crystal, symmetry, system, theory, zero phonon line (electron capture at charge 0) [eV], relaxation energy (electron capture at charge 0) [eV]
tetragonal ordered Hf0.75Ti0.25O2, I-42m, native O interstitial (O_i), r2SCAN with HSE06 band edges, 2.59, 2.21